Computed values

Within r²SCAN with HSE06 band edges, the H_i defect in WSb2O6 (P-1) (growth conditions most conducive to defect formation) is found to have an E_form (EF at midgap) of -0.10 eV.